First-principles data

Task: estimate the r2SCAN result for TlGdCu2F8 (I422).
Answer: energy of formation -2.69 eV/atom

Q: What does r2SCAN give for orthorhombic intermetallic Hf3Ga5 (Cmcm)?
A: The energy of formation is -0.52 eV/atom.

Task: estimate the r2SCAN result for tetragonal Zr2NiPdAu2In2 (P-4m2).
Answer: energy of formation -0.53 eV/atom

Task: estimate the r2SCAN result for tetragonal intermetallic Fe2Ni9Ga (P4/mmm).
Answer: energy of formation -0.18 eV/atom

Q: What does r2SCAN give for monoclinic KCo5S8 (potassium cobalt sulfide) (C2/m)?
A: The energy of formation is -0.60 eV/atom.

Q: What does r²SCAN+rVV10 give for Rb2PoS3 (P21/c)?
A: The energy of formation is -0.85 eV/atom.

Task: estimate the r2SCAN result for monoclinic La2IrO6 (lanthanum iridium oxide) (P21/c).
Answer: energy of formation -2.48 eV/atom

Q: What does r2SCAN give for Ni5ZnGa2 (I4/mmm)?
A: The energy of formation is -0.25 eV/atom.

Q: What does r2SCAN give for ScCuSi3 (P2/m)?
A: The energy of formation is -0.34 eV/atom.

Q: What does r2SCAN give for monoclinic intermetallic Hf3Zr2Co2 (C2/m)?
A: The energy of formation is -0.18 eV/atom.

Q: What does r2SCAN give for Ce2NdTb3N6 (C2/m)?
A: The energy of formation is -1.80 eV/atom.

Q: What does r2SCAN give for Sc4Ge3 (I-43d)?
A: The energy of formation is -0.93 eV/atom.